Task: estimate the DFT (r2SCAN) result for La3Ag2 [P4/mmm].
Answer: enthalpy of formation -0.21 eV per atom

Task: estimate the DFT (r2SCAN) result for NbMnNi$_{14}$ [P4/mmm].
Answer: plasma frequency ω$_{p}$ 3.23 eV, rms Fermi velocity ⟨v_F²⟩^(1/2) 2.01 ×10⁵ m/s, λ × ρ$_{0}$ 13.1 ×10⁻¹⁶ Ω m², plasma frequency along the direction where it is lowest 2.50 eV, largest intraband plasma frequency 3.55 eV and figure of merit ρλ along the optimal transport axis 11.6 ×10⁻¹⁶ Ω m²

Task: estimate the DFT (r2SCAN) result for Hf$_{4}$CuSi$_{3}$ [Pmm2].
Answer: avg. Bader vol. (Hf) 14.9 Å³, avg. Bader vol. (Cu) 17.4 Å³ and avg. Bader vol. (Si) 19.7 Å³

Task: estimate the DFT (r2SCAN) result for W2MoNiB3 [Cmcm].
Answer: elastic shear modulus 213 GPa, Young's modulus E 529 GPa, Poisson's ratio σ 0.24, ρ 12.8 g/cm³, bulk modulus −V(∂P/∂V) 342 GPa and universal anisotropy 0.11

Q: What does r²SCAN with spin–orbit coupling give for RaTa$_{2}$O$_{6}$ [Pbam]?
A: The hole-band spin splitting is 0.00 meV, the valence-band linear Rashba/Dresselhaus spin-splitting coefficient is 0.00 eV Å, the conduction-electron spin splitting is 0.00 meV and the CB spin-splitting coefficient α is 0.00 eV Å.

Q: What does DFT (r2SCAN) give for Pd$_{3}$Pt$_{2}$Bi$_{2}$ [C2/m]?
A: The enthalpy of formation is -0.14 eV per atom.

Task: estimate the DFT (r2SCAN) result for La$_{4}$Pd$_{12}$Au [Im$\bar{3}$m].
Answer: La 5d partial density of states at the Fermi level per eV per La atom 0.27, La 4f partial density of states at the Fermi level per eV per La atom 0.027, Pd 4d partial density of states at the Fermi level per eV per Pd atom 0.081 and Au 5d partial density of states at the Fermi level per eV per Au atom 0.15

Q: What does DFT (r2SCAN) give for YbSiO3 [Pm-3m]?
A: The minimum Si–O interatomic distance is 1.80 Å and the minimum Yb–O interatomic distance is 2.55 Å.